Simulation summary

PBEsol + Landauer transport run on Ti at the Σ3 (112)[1-10] symmetric tilt grain boundary (coherent twin) in bcc Mo, substituting for Mo, 8.22 solute atoms per nm² (remark: the same calculation in r2SCAN missed its lab check on pure metals' clean boundaries; the solute hardly binds there; the solute's site lies off the boundary plane; the solute changed the boundary's structure; may not be converged) finished: solute-induced increase in specific grain boundary resistance = 0.182 fΩ m², resistance–area product (RA) = 0.830 fΩ m², mean electron reflectivity = 50.7 %, ballistic Landauer conductance per unit area = 0.6110 ×10¹⁵ S/m²
LAK + Landauer transport run on hcp Ru asymmetric 70° GB (10 -6 -4 1)/(8 -6 -2 -9) with interstitial N, site no. 92 of 130 in order of increasing energy from a machine-learning potential, 0.99 solutes per nm² (remark: the same calculation in r2SCAN missed its lab check on pure metals' clean boundaries) finished: solute-induced increase in specific grain boundary resistance = 0.090 fΩ m², resistance–area product (RA) = 0.855 fΩ m², 1 − T̄ for electrons incident from the (10 -6 -4 1) grain (T̄ = mean transmission probability) = 54.7 %, 1 − T̄ for electrons incident from the (8 -6 -2 -9) grain (T̄ = mean transmission probability) = 60.2 %, ballistic Landauer conductance per unit area = 0.6720 ×10¹⁵ S/m²
LAK + Landauer transport run on Ni-decorated Σ9 (221)[1-10] symmetric tilt grain boundary in fcc Cu, occupying Cu lattice sites, 5.21 solutes per nm² (remark: the same calculation in r2SCAN missed its lab check on pure metals' clean boundaries; the solute hardly binds there; the solute's site lies off the boundary plane; may not be converged) finished: solute-induced increase in specific grain boundary resistance = 0.065 fΩ m², resistance–area product (RA) = 0.320 fΩ m², mean electron reflectivity = 26.7 %, ballistic Landauer conductance per unit area = 0.8344 ×10¹⁵ S/m²
r2SCAN + Landauer transport run on Cl segregated at the fcc Rh Σ5 (210)[001] symmetric tilt GB, occupying Rh lattice sites, 6.19 solutes per nm² (remark: this method missed its lab check on pure metals' clean boundaries; the solute changed the boundary's structure; the solute may have parted the grains; may not be converged) finished: solute-induced increase in specific grain boundary resistance = 1.58 fΩ m², resistance–area product (RA) = 1.89 fΩ m², mean electron reflectivity = 81.7 %, ballistic Landauer conductance per unit area = 0.4322 ×10¹⁵ S/m²
LAK + Landauer transport run on Cu substituting for Al at the (211) twin boundary in θ-CuAl2, number of solute atoms per unit GB area = 1.36 nm⁻² (remark: the same calculation in r2SCAN missed its lab check on pure metals' clean boundaries; may include another fault beside the boundary; may not be converged) finished: solute-induced increase in specific grain boundary resistance = 0.084 fΩ m², resistance–area product (RA) = 1.03 fΩ m², mean electron reflectivity = 49.0 %, ballistic Landauer conductance per unit area = 0.4751 ×10¹⁵ S/m²